| Compound | System | Method | Remark | log10(k<sub>f</sub>/s⁻¹) at 200 °C | log10(k<sub>f</sub>/s⁻¹) at 300 °C | log10(k<sub>f</sub>/s⁻¹) at 400 °C | log10 of the reverse rate constant in s⁻¹ at 300 °C, per site at unit coverages | Base-10 logarithm of the reactive sticking coefficient at 300 °C |
|---|---|---|---|---|---|---|---|---|
| reaction dmbd* → CH3C(CH)C(CH2)CH3* + H* on Ru(0001) | dmbd: 2,3-dimethylbutadiene | harmonic transition-state theory on rev-vdW-DF2 | this method missed its lab check on barriers | 11.9 | 12.1 | 12.3 | 7.4 | 0.0 |